| Formula | Space group | Theory | Result |
|---|---|---|---|
| monoclinic Ta5HfC4 | C2/m | r2SCAN | bulk elastic modulus 263 GPa |
| triclinic CuC2S2O6F6 | P-1 | r2SCAN+rVV10 | MFA critical temperature Tc 32 K; θCW -28 K; spin-wave bandwidth 17 meV; speed of the fastest magnons 11 km s⁻¹; minimum magnon velocity v_min 0.35 km s⁻¹ |
| Mo2RhPt5 | Amm2 | r2SCAN | DOS at EF with SOC 0.63 per eV per atom |
| hexagonal GaZrPt2 | P63/mmc | r2SCAN | ε″ (interband, 3 eV) 22; ε″ (interband, 5 eV) 10 |
| Fe3OF5 | Pmn21 | r2SCAN+U | hole effective mass along the a axis 3.4 m_e |
| SrMg2Hf2O7 | I4/mmm | r2SCAN | unsigned quadrupole coupling constant (QCC) of Mg 7.70 MHz; highest pure quadrupole resonance frequency of magnesium 2.31 MHz; principal component of the electric field gradient at the hafnium site 0.62 ×10²¹ V/m²; asymmetry parameter of the electric field gradient at Hf 0.00; unsigned quadrupole coupling constant (QCC) of Hf 50.2 MHz; highest pure quadrupole resonance frequency of hafnium 10.8 MHz |
| monoclinic Cu3Ni | C2/m | r2SCAN | mean Ni Bader volume 11.3 Å^3; mean Cu Bader volume 11.1 Å^3 |
| triclinic Na6Co(SO4)4·4H2O | P-1 | HSE06 | maximum absolute site-projected moment within Co spheres 2.63 μ_B |
| monoclinic In2Cu2Te3S | C2 | r2SCAN+rVV10 | Bader partial charge averaged over Cu sites 0.31 e; Bader partial charge averaged over In sites 0.91 e; Bader partial charge averaged over Te sites -0.51 e; Bader partial charge averaged over S sites -0.90 e |
| monoclinic IrNi2Co | P2/m | r2SCAN | absolute value of the spin moment μS at the Co site (SOC included) 1.95 μ_B; absolute value of the spin moment μS at the Ir site (SOC included) 0.51 μ_B; net spin moment with SOC 3.80 μB per formula unit |
| monoclinic BiLa2O5 | C2 | r2SCAN | elastic constant C11 186 GPa; elastic constant C12 58.3 GPa; elastic constant C13 56.8 GPa; elastic constant C22 128 GPa; elastic constant C23 56.8 GPa; elastic constant C33 197 GPa |
| tetragonal Ba5P | P4/mmm | r2SCAN | largest local spin moment inside an integration sphere 0.08 μ_B |
| ScPaVO6 | C2 | r2SCAN | nearest-neighbour bond length d(V–O) 1.85 Å; nearest-neighbour bond length d(Sc–O) 2.07 Å; nearest-neighbour bond length d(Pa–O) 2.15 Å |
| Cs3Rb2InBr6 | C2/m | r2SCAN+rVV10 | heat of formation -1.77 eV per atom |
| CoRh2 | Cm | r2SCAN | Bader partial charge averaged over Co sites 0.37 e; Bader partial charge averaged over Rh sites -0.19 e |
| orthorhombic PtBiAgS3 | P212121 | r2SCAN | bulk elastic modulus 43 GPa |